With DFT (PBEsol), we obtain for Mg3AsClI2 (space group Pm) (remark: doubtful) a harmonic average of the effective mass of holes over crystal directions of 0.504 m₀.
With DFT (PBEsol), we obtain for Ga2BaTe4 (space group P4/nbm) (remark: doubtful: the gap is so narrow that the bands may be inverted) a harmonic average of the effective mass of holes over crystal directions of 0.266 m₀.
With DFT-LDA, we obtain for AlNbO4 (aluminum niobate) (space group I41md) a harmonic average of the effective mass of holes over crystal directions of 1.751 m₀.
Calculations on CdLiKTe2 (space group P3m1) with TM yield a harmonic average of the effective mass of holes over crystal directions of 0.454 m₀.
Calculations on SnOsNbLi (space group F-43m) with r2SCAN meta-GGA yield a harmonic average of the effective mass of holes over crystal directions of 0.479 m₀.
With DFT (PBEsol), we obtain for BiCa2SbO6 (space group R-3) (remark: doubtful) a harmonic average of the effective mass of holes over crystal directions of 2.011 m₀.
With DFT (PBEsol), we obtain for AlInSe2 (space group P-1) a harmonic average of the effective mass of holes over crystal directions of 0.321 m₀, an isotropic shear modulus μ (Hill approximation) of 12.38 GPa, a Hill-averaged Young's modulus of 31.33 GPa, a polycrystalline Poisson's ratio ν (Hill average) of 0.265, an aggregate compressional wave velocity V_P of 2.836 km/s and a transverse acoustic velocity v_T in polycrystalline form of 1.604 km/s.
Calculations on Al2CaSe4 (space group I-4) with r2SCAN meta-GGA (remark: doubtful: two programs disagree under PBEsol) yield a harmonic average of the effective mass of holes over crystal directions of 1.064 m₀.
With DFT (PBEsol), we obtain for MgZn3F8 (space group Immm) (remark: doubtful) a harmonic average of the effective mass of holes over crystal directions of 1.937 m₀.
Calculations on NbLuS4 (space group I41/a) with TM (remark: doubtful) yield a harmonic average of the effective mass of holes over crystal directions of 0.946 m₀.
With r2SCAN meta-GGA, we obtain for Ga2HgSe2 (space group R-3m) a harmonic average of the effective mass of holes over crystal directions of 0.389 m₀.
Calculations on SnHfGe2O8 (space group C2/m) with AM05 yield a harmonic average of the effective mass of holes over crystal directions of 1.515 m₀.
With DFT (PBEsol), we obtain for CaLiP (space group P-6m2) (remark: doubtful) a harmonic average of the effective mass of holes over crystal directions of 0.816 m₀.
With DFT (PBEsol), we obtain for KBrCl2 (space group P63/mmc) (remark: doubtful) a harmonic average of the effective mass of holes over crystal directions of 2.326 m₀.
Calculations on Zn2CdMg2PbSe6 (space group Cm) with r2SCAN meta-GGA yield a harmonic average of the effective mass of holes over crystal directions of 1.348 m₀ and a maximum phonon frequency at Γ (simulation cell) of 309.3 cm⁻¹.
With WC, we obtain for K2SnWO6 (space group Fm-3m) (remark: doubtful) a harmonic average of the effective mass of holes over crystal directions of 1.426 m₀.
Calculations on CsK2Br3 (space group Immm) with rSCAN yield a harmonic average of the effective mass of holes over crystal directions of 1.492 m₀.
Calculations on AuAg2TeSe3Br (space group Cm) with TASK (remark: doubtful) yield a harmonic average of the effective mass of holes over crystal directions of 0.334 m₀.
Calculations on Sr3AsBr3 (space group Pm-3m) with DFT-LDA yield a harmonic average of the effective mass of holes over crystal directions of 0.340 m₀.
Calculations on Li2CsAs (space group R-3m) with r2SCAN meta-GGA yield a harmonic average of the effective mass of holes over crystal directions of 0.428 m₀.
Calculations on Ca2Ti2SnSiO10 (space group C2) with r2SCAN meta-GGA (remark: doubtful) yield a harmonic average of the effective mass of holes over crystal directions of 1.893 m₀.
With DFT (PBEsol), we obtain for Mg4GeS5 (space group I4) a harmonic average of the effective mass of holes over crystal directions of 0.237 m₀, an isotropic shear modulus μ (Hill approximation) of 50.43 GPa, a Hill-averaged Young's modulus of 123.8 GPa, an elastic tensor component C11 of 151.8 GPa and an elastic tensor component C12 of 43.29 GPa.
Calculations on Sr2HgMoO6 (space group I4/m) with r2SCAN meta-GGA (remark: doubtful) yield a harmonic average of the effective mass of holes over crystal directions of 2.443 m₀.
Calculations on Cs2SrCaI2Br4 (space group I4/mmm) with r2SCAN meta-GGA (remark: doubtful) yield a harmonic average of the effective mass of holes over crystal directions of 1.343 m₀.
With mBEEF, we obtain for Ba3GeS4O (space group R3m) (remark: doubtful) a harmonic average of the effective mass of holes over crystal directions of 1.162 m₀.
Calculations on ZrAg2MgSe4 (space group I-42m) with DFT-LDA (remark: doubtful) yield a harmonic average of the effective mass of holes over crystal directions of 1.743 m₀.
Calculations on LaCaNaBr6 (space group P3) with TASK (remark: doubtful) yield a harmonic average of the effective mass of holes over crystal directions of 2.611 m₀.
With DFT (PBEsol), we obtain for Lu2S2Te (space group P-3m1) a harmonic average of the effective mass of holes over crystal directions of 0.321 m₀, an isotropic shear modulus μ (Hill approximation) of 25.55 GPa, a Hill-averaged Young's modulus of 68.30 GPa, an elastic tensor component C11 of 96.24 GPa and an elastic tensor component C12 of 61.26 GPa.
With HLE17, we obtain for Zn4Sb2IBr (space group I-4) (remark: doubtful) a harmonic average of the effective mass of holes over crystal directions of 0.500 m₀.
Calculations on Si2GeSSe5 (space group P3m1) with r2SCAN meta-GGA yield a harmonic average of the effective mass of holes over crystal directions of 0.394 m₀.
With DFT (PBEsol), we obtain for ScLaCN2O2 (space group P3m1) (remark: doubtful) a harmonic average of the effective mass of holes over crystal directions of 1.351 m₀.
Calculations on TaAlPb2O6 (space group Fm-3m) with mBJ yield a harmonic average of the effective mass of holes over crystal directions of 0.537 m₀.